With r²SCAN, we obtain for SrZnZr2N4 (Cmcm) an electron effective mass for density of states calculations of 0.69 m_e, a 300 K effective density of conduction-band states N_C of 1.4e+19 per cm³, a ΔE to next CB of 0.19 eV, an effective mass of holes of 1.4 m_e, a hole DOS mass m_dh of 1.7 m_e and an effective valence band density of states (300 K) of 5.6e+19 per cm³. With r²SCAN, we obtain for Pd12Pt3Ag (P4/mmm) a volume magnetization μ_0M of 0.26 T and a spin polarization P at the Fermi energy of -41 %. Calculations on Ir₅VSc₂B₂ (P4/mbm) with r²SCAN yield an imaginary dielectric function ε_2 (interband only) at 0.5 eV of 19, an imaginary dielectric function ε_2 (interband only) at 0.75 eV of 20, an imaginary dielectric function ε_2 (interband only) at 1 eV of 18, an imaginary dielectric function ε_2 (interband only) at 1.25 eV of 20, an imaginary dielectric function ε_2 (interband only) at 1.5 eV of 23 and an imaginary dielectric function ε_2 (interband only) at 2 eV of 26. With r²SCAN, we obtain for Ta2NiZn3 (P63/mmc) a real permittivity ε′ at 633 nm of -1.8 and an absorptive part ε_2 of the complex permittivity for 633 nm light of 19. With r²SCAN, we obtain for ScMg₃Rb₂F₁₂ (R3̄m) a ρλ along the worst axis of 862 ×10⁻¹⁶ Ω m² and a current spin polarisation P of -100 %. Calculations on Zn₃Zr₃Hf₂ (Immm) with r²SCAN yield a mean Bader basin volume V_Bader of Hf of 21.2 Å^3, a mean Bader basin volume V_Bader of Zr of 17.5 Å^3 and a mean Bader basin volume V_Bader of Zn of 20.3 Å^3. With r²SCAN, we obtain for AlTaTi (P6₃/mmc) a theoretical energy gap including spin-orbit interaction of 0.00 eV. Calculations on Hf₄C₂BiSb (P6̄m2) with r²SCAN yield an unscreened free-carrier plasma energy ħω_p of 5.16 eV, a minimum principal-axis bare plasma energy ħω_p,min of 3.13 eV, a lowest plasmon energy of 18.75 eV, a −Re(ε)/Im(ε) at a wavelength of 633 nm of 0.28, an absorptance averaged over the solar spectrum in the opaque limit of 42 % and a daylight transmittance of a 10 nm film of 31 %. With r²SCAN, we obtain for In₃Au₁₂Mn (P4/mmm) an absolute local spin moment on Mn including SOC of 4.35 Bohr magnetons. With r²SCAN+rVV10 shifted to the HSE06 gap, we obtain for NpCoRbS₃ (P2₁/m) a long-wavelength refractive index of 3.00, a high-frequency dielectric constant of 9.00, a real refractive index (589 nm) of 2.36, a long-wavelength birefringence of 1.663, a birefringence at 589 nm of 0.113 and an absorption threshold for vertical transitions at α = 1 μm⁻¹ of 0.89 eV. Calculations on PTe₂O₇ (Pca2₁) with r²SCAN yield a net magnetic moment μ of 0.00 μB/atom. Calculations on InNi₁₆La₂ (R3m) with r²SCAN yield a ⟨q_Bader⟩(La) of 1.47 e, a ⟨q_Bader⟩(Ni) of -0.22 e and a ⟨q_Bader⟩(In) of 0.53 e. With r²SCAN, we obtain for AuNiLaGe₂ (P4/nmm) (remark: metallic, and in good metals electrons carry most of the heat) a B/G of 2.07, a longitudinal sound velocity of 4.44 km s⁻¹, a shear sound velocity of 2.41 km s⁻¹, a v_m of 2.69 km s⁻¹, a θ_Debye of 301 K and a κ_min of 0.73 W m⁻¹ K⁻¹. With r²SCAN+rVV10, we obtain for AgY₂Te (Cmcm) a CIELAB lightness L* of 64, a color coordinate a* of 14, a CIE b* of 10 and a C* value in CIELAB color space of 17. With r²SCAN, we obtain for NpPtPbO₆ (P3̄1c) an electron effective mass for density of states calculations of 24 m_e, a 300 K effective density of conduction-band states N_C of 2.9e+21 per cm³, a gap to the next-higher conduction band in the same spin channel of 0.00 eV, an effective mass of holes of 2.0 m_e, a hole DOS mass m_dh of 4.4 m_e and an effective valence band density of states (300 K) of 2.3e+20 per cm³. Calculations on PdFr₂S₂ (Immm) with r²SCAN+rVV10 yield a Pd 4d electron count per atom (filled states) of 8.9, a palladium 4d band centre (filled states only, valence band top at zero) of -2.49 eV, a S 3p electron count per atom (filled states) of 4.9 and a sulfur 3p band centre (filled states only, valence band top at zero) of -2.42 eV.